Formula, System, Theory, Remark, Result
an isolated pair of neutral Lu and Re atoms, "lowest electronic state found, relative to the separate atoms", scalar-relativistic MP2, "not checked against measurements; lacks spin-orbit coupling, which matters here", interaction energy (1.1 Å apart) 152.0 eV; interaction energy (1.2 Å apart) 90.76 eV; interaction energy (1.3 Å apart) 53.72 eV; interaction energy (1.4 Å apart) 31.05 eV
homonuclear pair of neutral lutetium atoms in isolation, "lowest-energy state found, with respect to the isolated atoms", scalar-relativistic ωB97M-V, not checked against measurements, interaction energy (1.5 Å apart) 27.37 eV; interaction energy (1.6 Å apart) 18.41 eV; interaction energy (1.8 Å apart) 8.371 eV; interaction energy (2 Å apart) 3.836 eV; interaction energy (2.2 Å apart) 1.586 eV; interaction energy (2.4 Å apart) 0.501 eV